Compound; Space group; Theory; Remark; Alloy formation enthalpy from the R3 parent compounds InGa3O6 and InAl3O6 [meV per atom]
ordered In0.5AlGa0.5O3; R3; SCAN; doubtful: it includes the strain energy of another functional's geometry; -1.097